DFT results

DFT-PBEsol gives Cu on the Ru site in tetragonal SrRu2SiP [I4mm] (1 in 10) a lattice parameter a of 4.083 angstrom, a cell length c of 10.33 angstrom, an average distance from the dopant site to its 4 nearest neighbors of 2.415 angstrom and a change in cell volume per atom of -0.390 %.
DFT-r2SCAN gives Ga on the Cu site in auricupride (AuCu3) (1 in 24) a lattice parameter a of 3.745 angstrom, an average distance from the dopant site to its 12 nearest neighbors of 2.667 angstrom and a change in cell volume per atom of 0.637 %.
DFT-PBEsol predicts that tetragonal Sc2VPt9 [P4/mmm] has a lattice parameter a of 3.920 angstrom and a cell length c of 11.80 angstrom.
DFT-r2SCAN gives β-CsBiS2 [P21/c] a lattice parameter a of 7.965 angstrom, a lattice parameter b of 9.609 angstrom and a cell length c of 7.413 angstrom.
DFT-r2SCAN gives Ti6NiAl2 [P-62m] a lattice parameter a of 7.396 angstrom and a cell length c of 3.068 angstrom.
DFT-r2SCAN predicts that AgInS2 [Pmn21] has a lattice parameter a of 4.138 angstrom, a lattice parameter b of 8.313 angstrom and a cell length c of 5.805 angstrom.
DFT-r2SCAN gives Ag substituting for In in Pt8In2P [Cmmm] (1 in 6) a lattice parameter a of 5.602 angstrom, a lattice parameter b of 5.604 angstrom, a cell length c of 11.12 angstrom, an average distance from the dopant site to its 12 nearest neighbors of 2.845 angstrom and a change in cell volume per atom of -0.325 %.
DFT-r2SCAN gives B on the C site in alpha-YC2 (1 in 16) a lattice parameter a of 3.685 angstrom, a cell length c of 6.220 angstrom, a d_avg (doped site to nearest atom) of 1.397 angstrom and a change in cell volume per atom of 1.100 %.
DFT-r2SCAN predicts that cubic CuSn2S4 [Fd-3m] has a lattice parameter a of 10.59 angstrom.
DFT-r2SCAN predicts that Co on the As site (8-fold site) in monoclinic NbAs2 [C2/m] (1 in 24) has a lattice parameter a of 9.335 angstrom, a lattice parameter b of 3.413 angstrom, a cell length c of 7.837 angstrom, an average distance from the dopant site to its 8 nearest neighbors of 2.747 angstrom and a change in cell volume per atom of -0.583 %.
DFT-r2SCAN predicts that monoclinic NbMoAl6 [C2/m] has a lattice parameter a of 9.229 angstrom, a lattice parameter b of 3.886 angstrom and a cell length c of 7.499 angstrom.
DFT-PBEsol gives a (100) film of BaMg2Ge2 (about 9 Å thick) a lattice parameter a of 4.630 angstrom, a lattice parameter b of 11.35 angstrom, a mean nearest-neighbour distance of 2.791 angstrom and an out-of-plane distance between the outermost atoms of 7.000 angstrom.